Computed values

crystal	system	functional	remark	result
near-interface Ge dangling-bond defect in GeO2/Ge(001) (three Ge neighbors) after substitution of N for the undercoordinated atom	1.5 Å deep in Ge, measured from interface 2	DFT-HSE06	one site in one model	total spin moment in charge state -1 1 μ_B; closest-neighbor bond length of the N atom, to Ge, charge state -1 1.856 angstrom; IAO charge of the N atom, charge state -1 -0.92 e; largest atomic Hirshfeld spin population, on Ge, charge state -1 0.11 μ_B
an Al vacancy near the interface of Al2O3 on Al0.25Ga0.75N(0001)	6.0 Å into the Al0.25Ga0.75N from interface 1, the Ga face, (0001), of Al0.25Ga0.75N against Al2O3, at a site bonded to 4 N	DFT-HSE06	one site in one model; a broken-symmetry spin state	total spin moment in charge state +1 0.00 μ_B; nearest N–N spacing across the vacancy for q = +1 3.53 angstrom; largest atomic Hirshfeld spin population, on N, charge state +1 0.76 μ_B
Si4O5N2 on Si(001)	Si dangling bond (backed by three Si, a model of the Pb1 centre) with Sb in place of the Si near the interface, 1.1 Å deep in Si, measured from interface 2	DFT-HSE06	one site in one model	total spin moment in charge state 0 0.00 μ_B; closest-neighbor bond length of the Sb atom, to Si, charge state 0 2.529 angstrom; IAO charge of the Sb atom, charge state 0 0.07 e
Si on C's site near the interface of Al2O3 on 4H-SiC(0001)	5.8 Å into the 4H-SiC from interface 2, the C face, (000-1), of 4H-SiC against Al2O3, at a site bonded to 4 Si	DFT-HSE06	one site in one model	total spin moment in charge state +2 0.00 μ_B; nearest-neighbour distance of the Si atom (Si–Si), q = +2 2.187 angstrom; IAO charge of the Si atom, charge state +2 -0.02 e
an O vacancy with 2 N in place of 2 O beside it near the interface of amorphous HfO2 on amorphous In2O3	1.3 Å into the amorphous In2O3 from interface 1	DFT-HSE06	one site in one model; the defect moves or rebonds away from this site	total spin moment in charge state +5 1 μ_B; largest atomic Hirshfeld spin population, on N, charge state +5 0.52 μ_B
vacant Ga site near the interface of pseudomorphic Al0.5Ga0.5N on GaN(0001)	in GaN, 4.2 Å from interface 2 (GaN (000-1), N face, against Al0.5Ga0.5N), 4 N neighbours	DFT-HSE06	one site in one model	total spin moment in charge state -1 2 μ_B; nearest N–N spacing across the vacancy for q = -1 3.42 angstrom; largest atomic Hirshfeld spin population, on N, charge state -1 0.74 μ_B
N_O with added H near the a-Al2O3/a-InGaZnO4 interface	distance from interface 2 into the amorphous InGaZnO4: 0.6 Å	DFT-HSE06	one site in one model; the passivant doesn't stay bonded at the defect	total spin moment in charge state +2 0.00 μ_B
O vacancy near the interface of SiO2 on Si0.75Ge0.25(001) at the in-plane lattice constant of Si	d = 0.4 Å from interface 1 into a-SiO2, local coordination 2 × Si	DFT-HSE06	one site in one model	total spin moment in charge state +1 1 μ_B; nearest Si–Si spacing across the vacancy for q = +1 4.66 angstrom; largest atomic Hirshfeld spin population, on Si, charge state +1 0.56 μ_B
nitrogen vacancy near the SiO2/GaN(1-100) interface	3.3 Å inside the GaN layer from interface no. 1, 4-fold Ga coordination	DFT-HSE06	one site in one model	total spin moment in charge state -1 0.00 μ_B; nearest Ga–Ga spacing across the vacancy for q = -1 2.72 angstrom
N_O near the Al2O3/GaN(0001) interface	1.1 Å into amorphous Al2O3 from interface 1, Ga face (0001) of GaN against Al2O3, site bonded to 2 Al + 1 Ga	DFT-HSE06	one site in one model	total spin moment in charge state +3 2 μ_B; closest-neighbor bond length of the N atom, to O, charge state +3 1.233 angstrom; IAO charge of the N atom, charge state +3 -0.07 e; largest atomic Hirshfeld spin population, on N, charge state +3 1.16 μ_B
Ga vacancy with added H near the interface of Al2SiO5 on GaN(0001)	at a depth of 3.5 Å in GaN, measured from interface 1 between its Ga face (0001) and Al2SiO5	DFT-HSE06	one site in one model	total spin moment in charge state 0 2 μ_B; closest-neighbor bond length of the H atom, to N, charge state 0 1.025 angstrom; IAO charge of the H atom, charge state 0 0.31 e; largest atomic Hirshfeld spin population, on N, charge state 0 0.74 μ_B
interstitial H near the interface between nitrided SiO2 and the (11-20) face of 4H-SiC	on the a-SiO2 side, 1.4 Å from interface 1, bonds: 1 N at charge +1, 1 Si at charge -1	DFT-HSE06	one site in one model	total spin moment in charge state -1 0.00 μ_B; closest-neighbor bond length of the H atom, to Si, charge state -1 1.496 angstrom; IAO charge of the H atom, charge state -1 -0.24 e
Ga_As near the HfO2/GaAs(110) interface	3.1 Å into the GaAs from interface 1, the upper (110) face of GaAs against HfO2, site bonded to 4 Ga	DFT-HSE06	one site in one model	total spin moment in charge state +2 0.00 μ_B; nearest-neighbour distance of the Ga atom (Ga–Ga), q = +2 2.408 angstrom; IAO charge of the Ga atom, charge state +2 -0.07 e
interfacial N dangling bond backed by two Si and one Al, with F added, in Si3N4 on the polar faces of Al0.25Ga0.75N	1.1 Å inside a-Si3N4, from interface 1, the metal face (0001) of Al0.25Ga0.75N against Si3N4	DFT-HSE06	one site in one model	total spin moment in charge state 0 0.00 μ_B; closest-neighbor bond length of the F atom, to N, charge state 0 1.441 angstrom; IAO charge of the F atom, charge state 0 -0.22 e
interstitial O near the a-Al2O3/a-SiO2 interface	d = 0.1 Å from interface 2 into a-SiO2, first shell: 1 Al / 1 O (charge +1), 3 Al (charge -2)	DFT-HSE06	one site in one model	total spin moment in charge state -2 0.00 μ_B; closest-neighbor bond length of the O atom, to Al, charge state -2 1.741 angstrom; IAO charge of the O atom, charge state -2 -0.92 e
O dangling bond (backed by one Si) with added F near the interface of SiO2 on Si(001)	distance from interface 1 into the amorphous SiO2: 4.0 Å	DFT-HSE06	one site in one model	total spin moment in charge state 0 0.00 μ_B; closest-neighbor bond length of the F atom, to O, charge state 0 1.417 angstrom; IAO charge of the F atom, charge state 0 -0.13 e
near-interface V_O–N defect in an a-HfO2/ML MoS2 stack	distance from interface 1 into the amorphous HfO2: 1.1 Å	HSE06+D3(BJ)	one site in one model; the defect moves or rebonds away from this site	total spin moment in charge state +3 0.00 μ_B; closest-neighbor bond length of the N atom, to O, charge state +3 1.430 angstrom; IAO charge of the N atom, charge state +3 -0.14 e
Zr on Si's site near the interface of orthorhombic Hf0.5Zr0.5O2(100) on amorphous SiO2	2.0 Å into the amorphous SiO2 from interface 1, at a site bonded to 4 O	DFT-HSE06	one site in one model	total spin moment in charge state 0 0.00 μ_B; closest-neighbor bond length of the Zr atom, to O, charge state 0 1.937 angstrom; IAO charge of the Zr atom, charge state 0 1.71 e
interstitial Ge near the interface of HfO2/SiO2 on Si0.75Ge0.25(001) strained to Si	1.4 Å into the amorphous SiO2 from interface 4, the lower (001) face of Si0.75Ge0.25 against SiO2, bonded to 3 O at charge +2, bonded to 1 H + 1 O + 2 Si at charge 0	DFT-HSE06	one site in one model; the defect moves or rebonds away from this site	total spin moment in charge state 0 0.00 μ_B; closest-neighbor bond length of the Ge atom, to H, charge state 0 1.513 angstrom; IAO charge of the Ge atom, charge state 0 0.40 e
one F atom on free-standing graphene with a divacancy rebuilt as three pentagons and three heptagons	at the transition state for permeation	RPBE-D3(0) on r2SCAN+rVV10 geometries	bonds of the sheet break open; the spin state depends on the k-mesh	net spin magnetic moment μ_s 0.00 μ_B
interstitial O near the a-ZrO2/a-Al2O3 interface	a-Al2O3, 2.7 Å from interface 1, neighbours 1 Al + 1 O at q = +2, 2 Al + 1 Zr at q = -2	DFT-HSE06	one site in one model	total spin moment in charge state +1 1 μ_B; nearest-neighbour distance of the O atom (O–O), q = +1 1.293 angstrom; IAO charge of the O atom, charge state +1 -0.20 e; largest atomic Hirshfeld spin population, on O, charge state +1 0.48 μ_B
Ge_Si near the a-SiO2/a-InGaZnO4 interface	d = 0.2 Å from interface 2 into a-SiO2, local coordination 4 × O	DFT-HSE06	one site in one model	total spin moment in charge state 0 0.00 μ_B; closest-neighbor bond length of the Ge atom, to O, charge state 0 1.721 angstrom; IAO charge of the Ge atom, charge state 0 1.63 e
Si_2Ge≡Ge• dangling bond with added F, near the SiO2/relaxed Si0.5Ge0.5(001) interface	at a depth of 0.9 Å in the Si0.5Ge0.5 from interface 1	DFT-HSE06	one site in one model; the passivant doesn't stay bonded at the defect; the defect moves or rebonds away from this site	total spin moment in charge state -2 0.00 μ_B; closest-neighbor bond length of the F atom, to Si, charge state -2 1.648 angstrom; IAO charge of the F atom, charge state -2 -0.57 e
C on Ga's site with added H near the interface of Si3N4 on the polar faces of GaN	at a depth of 0.5 Å in GaN, measured from interface 1 between its Ga face (0001) and Si3N4	DFT-HSE06	one site in one model	total spin moment in charge state -1 1 μ_B; largest atomic Hirshfeld spin population, on N, charge state -1 0.45 μ_B